Q: What does DFT (LDA) give for a (11$\bar{2}$0)-oriented surface of AlGaInAs$_3$ (P3m1) (8.3 Å thick layer) (remark: doubtful: it includes the strain energy of another functional's geometry)?
A: The surface formation energy is 0.7 J m⁻².

Q: What does DFT (LDA) give for the (100) surface of CoPtGeSi (P21) (8.9 Å film) (remark: doubtful: it includes the strain energy of another functional's geometry)?
A: The surface formation energy is 0.8 J m⁻².

Task: estimate the DFT (PBEsol) result for a (10$\bar{1}$0)-oriented surface of NiAs-type CrTe (P6$_3$/mmc) (7.0 Å thick layer).
Answer: surface formation energy 0.6 J m⁻²

Measurements on Co (β (HCP), P63/mmc) find a mean surface energy of 2.1 J/m².
Q: What does DFT (PBEsol) give for a (0001)-oriented surface of hcp Co (15.8 Å thick layer)?
A: The surface formation energy is 2.5 J m⁻².

Task: estimate the DFT (LDA) result for a (001)-oriented surface of W$_2$Ti (Fmmm) (20.0 Å thick layer) (remark: doubtful: it includes the strain energy of another functional's geometry).
Answer: surface formation energy 3.3 J m⁻²

Task: estimate the DFT (PBEsol) result for the (010) surface of Al4AsSb3 (Cm) (6.4 Å film).
Answer: surface formation energy 0.7 J m⁻²

Q: What does DFT (LDA) give for a (110)-oriented surface of NiFe$_3$B$_2$ (Fmm2) (7.2 Å thick layer) (remark: doubtful: it includes the strain energy of another functional's geometry)?
A: The surface formation energy is 3.3 J m⁻².

Task: estimate the PET-OMat-S (machine-learned potential) result for a (010)-oriented surface of Ni$_3$P$_2$Cl$_2$ (C2/m) (7.9 Å thick layer).
Answer: surface formation energy 0.4 J m⁻²

Measurements on SiO2 (quartz, P3121) find a mean surface energy of 0.78 J/m² (powder).
Task: estimate the DFT (PBEsol) result for a (0001)-oriented surface of quartz (SiO$_2$) (P3$_2$21) (10.9 Å thick layer).
Answer: surface formation energy 2.4 J m⁻²

Task: estimate the DFT (PBE) result for a (010)-oriented surface of TiSiO$_4$ (Cmmm) (12.5 Å thick layer) (remark: doubtful: it includes the strain energy of another functional's geometry).
Answer: surface formation energy 0.8 J m⁻²

Q: What does DFT (r2SCAN) give for a (111)-oriented surface of Cs$_2$GeCl$_6$ (Fm$\bar{3}$m) (17.7 Å thick layer) (remark: doubtful: it includes the strain energy of another functional's geometry)?
A: The surface formation energy is 0.1 J m⁻².

Q: What does PET-MAD-S 1.6 (machine-learned potential) give for a (010)-oriented surface of ordered Sn$_{0.5}$Si$_{0.5}$O$_2$ (Cmmm) (6.5 Å thick layer)?
A: The surface formation energy is 1.2 J m⁻².

Q: What does RPBE give for the (0001) surface of Ni3Sn (P63/mmc) (10.5 Å film) (remark: doubtful: it includes the strain energy of another functional's geometry)?
A: The surface formation energy is 1.1 J m⁻².

Q: What does DFT (PBE) give for a (100)-oriented surface of NiCoSi$_4$ (C2/m) (18.5 Å thick layer) (remark: doubtful: it includes the strain energy of another functional's geometry)?
A: The surface formation energy is 1.3 J m⁻².

Q: What does DFT (PBEsol) give for the (11-20) surface of GaBSb2 (P3m1) (4.0 Å film)?
A: The surface formation energy is 0.5 J m⁻².

Q: What does DFT (PBE) give for a (100)-oriented surface of PbSi$_2$C$_3$ (Imm2) (4.9 Å thick layer)?
A: The surface formation energy is 1.8 J m⁻².